DFT results

| Crystal | Case | Theory | Remark | Result |
|---|---|---|---|---|
| zincblende SiGe | Sb dopant on a Si site, alloy with ordered site occupancies, energetically preferred defect structure taken separately for each charge | DFT-HSE06 | not checked against measurements | ΔE^f (q = +1, E_F = E_v, hydrostatic, ΔV/V_0 = -1.5%) 109 meV; ΔE^f (q = +1, E_F = E_v, hydrostatic, ΔV/V_0 = +1.5%) -105 meV; change in defect formation energy at -2% biaxial strain in the (001) plane for charge state +1, with the Fermi level at the VBM 286 meV; change in defect formation energy at +2% biaxial strain in the (001) plane for charge state +1, with the Fermi level at the VBM -9 meV; change in defect formation energy at -1% strain under uniaxial stress along [110], charge state +1, Fermi level at the VBM 116 meV; change in defect formation energy at +1% strain under uniaxial stress along [110], charge state +1, Fermi level at the VBM -3 meV |
| elemental silicon (Si) | Si interstitial, ground-state structure at each charge state q | DFT-HSE06 | - | ΔE^f (q = +2, E_F = E_v, hydrostatic, ΔV/V_0 = -1.5%) 117 meV; ΔE^f (q = +2, E_F = E_v, hydrostatic, ΔV/V_0 = +1.5%) -113 meV; ΔE_f at -2% biaxial strain in the (001) plane, lowest-energy defect orientation, q = +2, E_F = E_VBM 375 meV; ΔE_f at +2% biaxial strain in the (001) plane, lowest-energy defect orientation, q = +2, E_F = E_VBM 137 meV; change in defect formation energy at -1% strain under uniaxial stress along [110] for charge state +2, most favorable orientation, Fermi level at the VBM 191 meV; change in defect formation energy at +1% strain under uniaxial stress along [110] for charge state +2, most favorable orientation, Fermi level at the VBM 32 meV |
| beta-trisilicon tetranitride | Zr dopant on a Si site, ground-state structure at each charge state q | DFT-HSE06 | the supercell may bias an open shell's anisotropy; not checked against measurements | ΔE^f (q = -1, E_F = E_v, hydrostatic, ΔV/V_0 = -1.5%) 345 meV; ΔE^f (q = -1, E_F = E_v, hydrostatic, ΔV/V_0 = +1.5%) -341 meV; change in defect formation energy at -2% biaxial strain in the (001) plane for charge state -1, with the Fermi level at the VBM 547 meV; change in defect formation energy at +2% biaxial strain in the (001) plane for charge state -1, with the Fermi level at the VBM -563 meV; change in defect formation energy at -1% strain under uniaxial stress along [100] for charge state -1, most favorable orientation, Fermi level at the VBM 28 meV; change in defect formation energy at +1% strain under uniaxial stress along [100] for charge state -1, most favorable orientation, Fermi level at the VBM -167 meV |
| A-type lanthanum sesquioxide | C dopant on a La site, ground-state structure at each charge state q | DFT-HSE06 | the same atoms are lower as another defect; the supercell may bias an open shell's anisotropy; not checked against measurements | ΔE^f (q = -3, E_F = E_v, hydrostatic, ΔV/V_0 = -1.5%) 249 meV; ΔE^f (q = -3, E_F = E_v, hydrostatic, ΔV/V_0 = +1.5%) -274 meV; change in defect formation energy at -2% biaxial strain in the (001) plane for charge state -3, with the Fermi level at the VBM 200 meV; change in defect formation energy at +2% biaxial strain in the (001) plane for charge state -3, with the Fermi level at the VBM -712 meV; change in defect formation energy at -1% strain under uniaxial stress along [100] for charge state -3, most favorable orientation, Fermi level at the VBM -106 meV; change in defect formation energy at +1% strain under uniaxial stress along [100] for charge state -3, most favorable orientation, Fermi level at the VBM -137 meV |